interstitial C at the Σ5 (210)[001] symmetric tilt grain boundary in L12 Al3Sc, one solute atom per 1.12 nm² by DFT-PBEsol (remark: not checked against measurements) → segregation energy from an interstitial site in bulk Al3Sc (negative if bound) (most stable site) -0.37 eV
interstitial C at the coincidence interface of Al3Sc(111) with two sheets of graphene, one solute atom per 0.87 nm², matched at 3:16 surface cells, rotated by 30°, graphene strained by 1.8% and 1.8% by r2SCAN+rVV10 (remark: not checked against measurements; an idealized interface, with no sites tried inside the graphene) → segregation energy from an interstitial site in bulk Al3Sc (negative if bound) (most stable site) -0.64 eV
interstitial N at the coincidence interface of Al3Sc(111) with N-terminated WC-type TaN(0001), most stable interstitial site, one solute atom per 0.87 nm², matched at 1:4 surface cells, rotated by 0°, TaN strained by -1.6% and -1.6% by DFT-r2SCAN (remark: not checked against measurements; an idealized interface, with no sites tried inside the TaN) → segregation energy from an interstitial site in bulk Al3Sc (negative if bound) -0.34 eV
interstitial O at the coincidence interface of Al3Sc(111) with Si-terminated 3C-SiC(111), lowest-energy interstitial position, area per solute 1.16 nm², commensurate at 4:13 surface cells, twist angle of 13.9°, in-plane strains of 4.1% and 4.1% in SiC by DFT-r2SCAN (remark: not checked against measurements; an idealized interface, with no sites tried inside the SiC) → segregation energy from an interstitial site in bulk Al3Sc (negative if bound) -1.54 eV
interstitial H at the coincidence interface of Al3Sc(111) with Ru(0001), one solute atom per 0.87 nm², matched at 3:13 surface cells, rotated by 16.1°, Ru strained by 2.7% and 2.7% by DFT-PBEsol (remark: not checked against measurements; an idealized interface, with no sites tried inside the Ru) → segregation energy from an interstitial site in bulk Al3Sc (negative if bound) (most stable site) -0.65 eV
Al3Sc(111)/α-quartz SiO2(0001) CSL heterointerface (O-terminated SiO2) with interstitial N, lowest-energy interstitial position, area per solute 0.87 nm², commensurate at 3:4 surface cells, twist angle of 30°, in-plane strains of 1.7% and 1.7% in SiO2 by DFT-r2SCAN (remark: not checked against measurements; an idealized interface, with no sites tried inside the SiO2; the partner has distorted; a lower structure may exist) → segregation energy from an interstitial site in bulk Al3Sc (negative if bound) -1.86 eV
interstitial F at the metastable form of the coincidence interface of Al3Sc(111) with N-terminated wurtzite AlN(000-1), interfacial solute density of one atom per 1.16 nm², 4:13 surface cells in coincidence at 13.9°, AlN side strained by 3.2% and 3.2% by DFT-PBEsol (remark: not checked against measurements; an idealized interface, with no sites tried inside the AlN; the clean interface may be only metastable) → segregation energy from an interstitial site in bulk Al3Sc (negative if bound) (most stable site) -2.42 eV